DFT results

transition state of the gas-phase ligand exchange Ru(CH3)Cp(CO)2 + AlH3 → RuH(CH3)(CO)2 + AlH2Cp, step 1 of the 2-step singlet mechanism by ωB97X-D3(BJ) => imaginary frequency magnitude 292 cm^-1, length of the extra ruthenium-aluminum bond connecting the two reaction partners 3.09 Å, order of the additional ruthenium-aluminum bond between the two reacting species from Mayer analysis 0.14, total Hirshfeld charge of the reactant 1 fragment 0.23 e
transition state for the gas-phase silylation reaction PtCl₂(CO)₂ + SiH₄ → Pt(SiH₃)Cl(CO)₂ + HCl, step 2 of the 2-step singlet mechanism by ωB97X-D3(BJ) => imaginary frequency magnitude 857 cm^-1, length of the extra platinum-hydrogen bond connecting the two reaction partners 1.62 Å, order of the additional platinum-hydrogen bond between the two reacting species from Mayer analysis 0.55, length of the extra chlorine-silicon bond connecting the two reaction partners 2.96 Å, order of the additional chlorine-silicon bond between the two reacting species from Mayer analysis 0.18, total Hirshfeld charge of the reactant 1 fragment 0.00 e
saddle point for gas-phase formation of SiCl₂FSiF₃ from SiF₄ and SiCl₂ by insertion, singlet pathway by ωB97X-D3(BJ) => imaginary frequency magnitude 193 cm^-1, total Hirshfeld charge of the reactant 1 fragment -0.14 e
the transition state of the gas-phase abstraction NbBr5 + H → NbBr4 + HBr, doublet path by ωB97X-D3(BJ) => imaginary frequency magnitude 643 cm^-1, total Hirshfeld charge of the reactant 1 fragment -0.01 e, excess of spin-up over spin-down electrons on the first reactant's atoms 0.26
gas-phase abstraction TS for SiH₂Cl₂ + H → SiHCl₂ + H₂, doublet-state reaction by ωB97X-D3(BJ) => imaginary frequency magnitude 1082 cm^-1, total Hirshfeld charge of the reactant 1 fragment 0.01 e, excess of spin-up over spin-down electrons on the first reactant's atoms 0.36
transition state of the gas-phase ligand exchange Cu(acac)2 + AlH(CH3)2 → CuH(acac) + Al(acac)(CH3)2, doublet path, step 2 of 2; acac: acetylacetonate by ωB97X-D3(BJ) => imaginary frequency magnitude 75 cm^-1, length of the extra copper-aluminum bond connecting the two reaction partners 2.81 Å, order of the additional copper-aluminum bond between the two reacting species from Mayer analysis 0.28, total Hirshfeld charge of the reactant 1 fragment 0.21 e, excess of spin-up over spin-down electrons on the first reactant's atoms 0.86
transition state of the gas-phase protolysis Pt(MeCp)(CH3)3 + CH3OH → Pt(CH3O)(CH3)3 + MeCpH, singlet path; MeCpH: 1-methylcyclopentadiene by ωB97X-D3(BJ) => imaginary frequency magnitude 546 cm^-1, total Hirshfeld charge of the reactant 1 fragment 0.18 e
transition state for the gas-phase ligand-exchange reaction MoCl₄ + SiH₂I₂ → MoCl₃I + SiH₂ClI, on the triplet potential energy surface by ωB97X-D3(BJ) => imaginary frequency magnitude 108 cm^-1, total Hirshfeld charge of the reactant 1 fragment -0.10 e, excess of spin-up over spin-down electrons on the first reactant's atoms 1.97